DFT results

LiMoC2(11-20) surface (R-3m), d_slab = 9.2 Å | DFT-r2SCAN | surface energy: 1.04 J/m²
PdAu (P2/m), (001) surface, 11.5 Å film | EAM (force field) | surface energy: 1.18 J/m²
HfMoN2(11-20) surface (P-6m2), d_slab = 8.8 Å | DFT-PBEsol | surface energy: 2.39 J/m²
wurtzite aluminium nitride(10-10) surface (P6_3mc), d_slab = 10.8 Å | DFT (LDA) | surface energy: 2.49 J/m²
Ni2SSe(11-20) surface (P-6m2), d_slab = 3.6 Å | DFT-PBE | surface energy: 0.09 J/m²
In2GaAs2Sb(100) surface (Imm2), d_slab = 8.8 Å | DFT-PBEsol (remark: doubtful: it includes the strain energy of another functional's geometry) | surface energy: 0.53 J/m²
AuIn2Sb2(001) surface (P2/c), d_slab = 8.6 Å | DFT-PBEsol | surface energy: 0.49 J/m²
AuAlTe2 (P3m1), (11-20) surface, 8.8 Å film | PET-OMat-S (machine-learned potential) | surface energy: -0.05 J/m²
Ti2HfCN2(10-10) surface (P-3m1), d_slab = 10.7 Å | SevenNet-l3i5 (machine-learned potential) | surface energy: 2.51 J/m²
GeSnO4 (P21/c), (001) surface, 7.7 Å film | SevenNet-0+D3(BJ) (machine-learned potential) | surface energy: 1.55 J/m²
KCaCO3F(11-20) surface (P-6m2), d_slab = 12.9 Å | DFT-PBE | surface energy: 0.42 J/m²
RuCuAl4(100) surface (P4/nmm), d_slab = 8.3 Å | PET-OMat-S (machine-learned potential) | surface energy: 1.22 J/m²
Ti2HgSn(110) surface (Pmmm), d_slab = 7.3 Å | revPBE (remark: doubtful: it includes the strain energy of another functional's geometry) | surface energy: 0.87 J/m²
PtNiSi2(110) surface (P4mm), d_slab = 9.2 Å | SevenNet-l3i5 (machine-learned potential) | surface energy: 0.78 J/m²
NbCo3(0001) surface (P6_3/mmc), d_slab = 6.2 Å | DFT-PBEsol (remark: doubtful: it includes the strain energy of another functional's geometry) | surface energy: 3.01 J/m²
Ge2BiSbTe5(010) surface (Cm), d_slab = 9.1 Å | DFT (LDA) (remark: doubtful: it includes the strain energy of another functional's geometry) | surface energy: 0.29 J/m²
rutile vanadium(IV) oxide(100) surface, d_slab = 4.5 Å | DFT (LDA) (remark: doubtful: it includes the strain energy of another functional's geometry) | surface energy: 1.25 J/m²
zinc-blende GaAs (F-43m), (110) surface, 6.1 Å film | PET-OMAD-S (machine-learned potential) | surface energy: 0.66 J/m²; vs experiment: surface energy = 0.76 J/m² (single crystal, (110) face, double cantilever beam)
wurtzite ZnO (P63mc), (10-10) surface, 8.4 Å film | PBE+U (remark: doubtful: it includes the strain energy of another functional's geometry) | surface energy: 0.93 J/m²
reidite (zirconium(IV) silicate), (001) facet, d_slab = 10.6 Å | rigid-ion Morse (force field) | surface energy: 1.73 J/m²
Ga2Al2As3Sb(11-20) surface (R3m), d_slab = 6.2 Å | DFT (LDA) (remark: doubtful: it includes the strain energy of another functional's geometry) | surface energy: 0.80 J/m²
ZrTi2O(100) surface (Cmmm), d_slab = 7.0 Å | DFT-PBE | surface energy: 1.79 J/m²
GeSiO4(001) surface (P-42_1m), d_slab = 5.6 Å | DFT-PBE (remark: doubtful: it includes the strain energy of another functional's geometry) | surface energy: 0.60 J/m²
Sr2PbO4-type dicadmium stannate(010) surface, d_slab = 10.1 Å | DFT-PBE | surface energy: 0.74 J/m²